First-principles data

Ir-Ni compound Ir₃Ni [Pmmm]; TM; computed band gap: 0.00 eV
V-Cu-Al compound VCuAl, thin (001)-oriented layer, t ≈ 8 Å, outermost Cu atoms replaced with Mn; DFT (r2SCAN); net moment: 1.42 μB/atom
Ru-Cu-Zn compound RuCuZn₂ [C2/m], neutral Zn_Cu, 36-atom cell, chemical potentials of the pure elements; DFT (PBEsol); defect formation energy: 0.08 eV
scandium cobalt tin oxide Sc₂CoSnO₆ [R3], neutral Va_O (site 2 of 2), 40-atom cell, chemical potentials of the pure elements; DFT (PBEsol); defect formation energy: 4.65 eV
palladium arsenide Pd₃As [P1], neutral As_Pd (14-fold site), periodic cell with 32 atoms; DFT (r2SCAN); mean outward shift of the defect site's first shell of neighbours: 0.030 Å; largest shift of a host atom: 0.300 Å
Pd-Al compound Pd₆Al₅ [C2/m], Cu_Pd (13-fold site), substituted fraction x = 1/18; DFT (r2SCAN); density of states within about 0.4 eV of the Fermi level: 0.349 states/eV per atom
Y-Co-Al compound YCoAl₂ [Cmcm], (001) surface plane, 7.0 Å thick film; DFT (r2SCAN); surface energy: 1.67 J/m2
manganese tin fluoride Mn₂SnF₆ [P3̄1m], neutral Va_Mn, periodic cell with 27 atoms; hybrid DFT (HSE06); computed widest gap near the Fermi level: 3.381 eV; computed gap between filled and empty levels: 3.381 eV; net spin moment of the cell: 25 μB; largest spin moment on one atom: 4.401 μB
Hf-V-Ga compound HfVGa, thin (100)-oriented layer, ~9 Å thick, indexed on the ordered crystal's axes, outermost Ga replaced by Al; HSE12s; work function: 3.98 eV
Ga3Al3As2Sb4 [Pm], neutral Ga-on-Sb antisite (site 3 of 4), 24-atom cell; DFT (r2SCAN); mean outward shift of the defect site's first shell of neighbours: -0.119 Å; largest shift of a host atom: 0.182 Å
Ni-Cu compound NiCu₃ [I4/mmm], (100) surface plane, 5.3 Å thick film; DFT (PBEsol); surface energy: 2.12 J/m2
Te6As3P5 [Pm]; rev-vdW-DF2; volume: 24.2 Å³/atom